Calculated properties

When the elementary step Al(CH<sub>3</sub>)<sub>3</sub>* → Al(CH<sub>3</sub>)<sub>2</sub>* + CH<sub>3</sub>* over the Al termination of Al<sub>3</sub>Ta(110) in the presence of preadsorbed iodine (5.7 atoms/nm²) (1.4 nm² cell) is calculated with harmonic transition-state theory on RPBE//rev-vdW-DF2 (remark: any barrier to entering the layer is left out; only an estimate, as no saddle converged), the log10 of the reactive sticking coefficient at 300 °C, neglecting site blocking by the layer is -11.5.

We ran harmonic transition-state theory on rev-vdW-DF2 on the reaction SiCl4* → SiCl3* + Cl* on Si-terminated tetragonal MoSi2(112) precovered with 8.1 CO per nm² (1.24 nm² cell) (remark: this method missed its lab check on clean surfaces' barriers; the layer has a lower arrangement that the search missed; the surface itself rearranges; counts from the reactant's rearranged layer; the top may be too high, as its layer is in a higher form than the reactant's; may include a further rebuilding of the surface; may be too fast, as any rise to the separated fragments isn't counted) and found that its log10 of the reactive sticking coefficient at 300 °C, neglecting site blocking by the layer is -9.2.

When the reaction Co(Me-amd)2* → Co(Me-amd)* + Me-amd* on Co/Si-terminated CoSi(100) precovered with 2.6 N(CH3)2 per nm² (1.56 nm² cell, Me-amd: N,N'-dimethylacetamidinate) is calculated with harmonic transition-state theory on RPBE//rev-vdW-DF2 (remark: a lower path may have been missed; DFT didn't follow the whole path; may be too fast, as any rise to the separated fragments isn't counted), the log10 of the reactive sticking coefficient at 300 °C, neglecting site blocking by the layer is -20.8.

We ran harmonic transition-state theory on optB88-vdW//rev-vdW-DF2 on the reaction Ni(tmeda)Cl2* → NiCl2* + tmeda* on Al/Ni-terminated NiAl(110) precovered with 21.9 Ni per nm² (1.64 nm² cell, tmeda: tetramethylethylenediamine) (remark: the same calculation in rev-vdW-DF2 missed its lab check on clean surfaces' barriers; the path may rise further; only an estimate, as no saddle converged; may be too fast, as any rise to the separated fragments isn't counted) and found that its log10 of the reactive uptake coefficient per gas-surface collision at T = 300 °C is 0.0.

When the reaction RhCl(CO)2* → Rh(CO)2* + Cl* on Si-terminated MnP-type RhSi(011) (axes b < a < c) precovered with 7.6 Cl per nm² (1.58 nm² cell) is calculated with harmonic transition-state theory on RPBE//rev-vdW-DF2 (remark: the layer rearranges into a higher form than its reference, and a lower one may exist; any barrier to entering the layer is left out; may be too fast, as any rise to the separated fragments isn't counted), the log10 of the reactive sticking coefficient at 300 °C, neglecting site blocking by the layer is -12.4.

We ran harmonic transition-state theory on optB88-vdW//rev-vdW-DF2 on the dissociation of adsorbed O<sub>2</sub> into 2 O adatoms on Ir(111) at a Cp coverage of 1.9 nm⁻² (1.61 nm² cell) (remark: the same calculation in rev-vdW-DF2 missed its lab check on clean surfaces' barriers; the layer has a lower arrangement that the search missed; any barrier to entering the layer is left out) and found that its log10 of the reactive sticking coefficient at 300 °C, neglecting site blocking by the layer is 0.0.

When the elementary step Co(CO)<sub>3</sub>(NO)* → Co(CO)<sub>2</sub>(NO)* + CO* over the Si termination of CoSi<sub>2</sub>(111) in the presence of preadsorbed cobalt (5.4 atoms/nm²) (1.12 nm² cell) is calculated with harmonic transition-state theory on r2SCAN+rVV10//rev-vdW-DF2 (remark: the same calculation in rev-vdW-DF2 missed its lab check on clean surfaces' barriers; may include the slab's own magnetism; no saddle was found on the path; may be too fast, as any rise to the separated fragments isn't counted), the log10 of the reactive uptake coefficient per gas-surface collision at T = 300 °C is 0.0.

We ran harmonic transition-state theory on optB88-vdW//rev-vdW-DF2 on the reaction MoOCl3* → MoCl3* + O* on Mo(110) precovered with 7.1 CH3 per nm² (1.12 nm² cell) (remark: the same calculation in rev-vdW-DF2 missed its lab check on clean surfaces' barriers; the saddle has no imaginary mode on a rigid slab; the layer rearranges into a higher form than its reference, and a lower one may exist; may be too fast, as any rise to the separated fragments isn't counted; further bonds break past the saddle) and found that its log10 of the reactive sticking coefficient at 300 °C, neglecting site blocking by the layer is 0.0.

When the (CH3)2NNH2* → N(CH3)2* + NH2* step on chd-precovered Ru(0001) (1.9 chd nm⁻²) (1.59 nm² cell, chd: 1,3-cyclohexadiene) is calculated with harmonic transition-state theory on rev-vdW-DF2 (remark: this method missed its lab check on clean surfaces' barriers; any barrier to entering the layer is left out; may be too fast, as any rise to the separated fragments isn't counted), the log10 of the reactive sticking coefficient at 300 °C, neglecting site blocking by the layer is 0.0.

We ran harmonic transition-state theory on RPBE//rev-vdW-DF2 on HCN* scission to CH* + N* on Si-terminated NbSi<sub>2</sub> (10-12) precovered by 2.0 N nm⁻² (1.53 nm² cell) (remark: the surface itself rearranges; the search may have missed a lower arrangement of the layer; any barrier to entering the layer is left out) and found that its log10 of the reactive sticking coefficient at 300 °C, neglecting site blocking by the layer is -2.5.

We ran harmonic transition-state theory on RPBE//rev-vdW-DF2 on the reaction Rh(Me-amd)(CO)2* → Rh(CO)2* + Me-amd* on Rh(111) precovered with 10.2 H per nm² (1.57 nm² cell, Me-amd: N,N'-dimethylacetamidinate) (remark: the barrier may be far too high, as the path may not begin at the reactant's lowest pose; DFT didn't follow the whole path; may be too fast, as any rise to the separated fragments isn't counted) and found that its log10 of the reactive sticking coefficient at 300 °C, neglecting site blocking by the layer is -7.6.

We ran harmonic transition-state theory on rev-vdW-DF2 on the decomposition of WO<sub>2</sub>Cl<sub>2</sub>* to WO<sub>2</sub>Cl* + Cl* over silicon-terminated tetragonal WSi<sub>2</sub>(112) with preadsorbed oxygen (12.9 atoms/nm²) (1.24 nm² cell) (remark: this method missed its lab check on clean surfaces' barriers; the surface itself rearranges; may include a further rebuilding of the surface; any barrier to entering the layer is left out) and found that its log10 of the reactive sticking coefficient at 300 °C, neglecting site blocking by the layer is -6.0.

We ran harmonic transition-state theory on r2SCAN+rVV10//rev-vdW-DF2 on the reaction AlI3* → AlI2* + I* on Al-terminated γ-TiAl(110) precovered with 4.4 N(CH3)2 per nm² (1.37 nm² cell) (remark: the same calculation in rev-vdW-DF2 missed its lab check on clean surfaces' barriers; the saddle has no imaginary mode on a rigid slab; the layer rearranges into a higher form than its reference, and a lower one may exist; any barrier to entering the layer is left out; the slab's lower magnetic state isn't used; may be too fast, as any rise to the separated fragments isn't counted) and found that its log10 of the reactive sticking coefficient at 300 °C, neglecting site blocking by the layer is -7.2.

When the reaction Cu(acac)2* → Cu(CH3C(O)CHC(CH2)O)(acac)* + H* on Al-terminated θ-CuAl2(001) precovered with 16.4 H per nm² (1.83 nm² cell, acac: acetylacetonate) is calculated with harmonic transition-state theory on RPBE//rev-vdW-DF2 (remark: the barrier may be too high, as the path starts above the reactants' lowest state; the surface itself rearranges; the layer rearranges into a higher form than its reference, and a lower one may exist; may include a further rebuilding of the surface; may be too fast, as any rise to the separated fragments isn't counted), the log10 of the reactive sticking coefficient at 300 °C, neglecting site blocking by the layer is -15.0.

We ran harmonic transition-state theory on optB88-vdW//rev-vdW-DF2 on bond scission in Co(CO)<sub>4</sub>* to give Co(CO)<sub>3</sub>* and CO* on the CoAl(110) slab terminated by Al and Co and precovered with cobalt at 17.6 atoms/nm² (0.91 nm² cell) (remark: the same calculation in rev-vdW-DF2 missed its lab check on clean surfaces' barriers; may be too fast, as any rise to the separated fragments isn't counted) and found that its log10 of the reactive uptake coefficient per gas-surface collision at T = 300 °C is 0.0.